scandium vanadium carbide Sc6V24C25 (space group P1); r2SCAN; volumetric mass density: 5.21 g cm⁻³; energy relative to the most stable decomposition products: 10 meV atom⁻¹; E_coh: 6.59 eV atom⁻¹; Fermi-level density of states: 0.37 per eV per atom
lithium copper aluminum sulfide Li3Cu2Al5S10 (space group P21); r2SCAN; volumetric mass density: 2.62 g cm⁻³; energy relative to the most stable decomposition products: 8 meV atom⁻¹; E_coh: 4.26 eV atom⁻¹
Ta3WNi2 (space group Fmm2); r2SCAN; volumetric mass density: 15.51 g cm⁻³; energy relative to the most stable decomposition products: 63 meV atom⁻¹; E_coh: 7.03 eV atom⁻¹; Fermi-level density of states: 0.73 per eV per atom
Y4Ir5 intermetallic (space group P63/mmc); r2SCAN; volumetric mass density: 11.49 g cm⁻³; energy relative to the most stable decomposition products: 184 meV atom⁻¹; E_coh: 6.47 eV atom⁻¹; Fermi-level density of states: 0.64 per eV per atom
rubidium indium molybdenum oxide RbInMo8O16 (space group P-1); r2SCAN; volumetric mass density: 5.68 g cm⁻³; energy relative to the most stable decomposition products: 65 meV atom⁻¹; E_coh: 5.55 eV atom⁻¹
La4Cu2Ga2Si2BrF (space group R3m); r²SCAN+rVV10; volumetric mass density: 5.92 g cm⁻³; energy relative to the most stable decomposition products: 31 meV atom⁻¹; Fermi-level density of states: 0.48 per eV per atom
dysprosium ruthenium germanide DyRu2Ge2 (space group I4/mmm); r2SCAN; volumetric mass density: 9.65 g cm⁻³; energy relative to the most stable decomposition products: -82 meV atom⁻¹; Fermi-level density of states: 0.43 per eV per atom
CeNi3 intermetallic (space group P63/mmc); r²SCAN+rVV10; volumetric mass density: 9.37 g cm⁻³; energy relative to the most stable decomposition products: 83 meV atom⁻¹; E_coh: 5.01 eV atom⁻¹; Fermi-level density of states: 0.24 per eV per atom
Ni6IrCu intermetallic (space group Fm-3m); r2SCAN; volumetric mass density: 11.24 g cm⁻³; energy relative to the most stable decomposition products: 22 meV atom⁻¹; E_coh: 4.85 eV atom⁻¹; Fermi-level density of states: 1.04 per eV per atom
Hf3PbC2Bi (space group P2/m); r2SCAN; volumetric mass density: 11.74 g cm⁻³; energy relative to the most stable decomposition products: 13 meV atom⁻¹; E_coh: 6.39 eV atom⁻¹; Fermi-level density of states: 0.18 per eV per atom
NdZnSbO (space group P4/nmm); r2SCAN; volumetric mass density: 6.94 g cm⁻³; energy relative to the most stable decomposition products: -45 meV atom⁻¹
Zn8Sc6Ti6N9 (space group P-3); r2SCAN; volumetric mass density: 5.52 g cm⁻³; energy relative to the most stable decomposition products: 81 meV atom⁻¹; E_coh: 5.03 eV atom⁻¹; Fermi-level density of states: 0.36 per eV per atom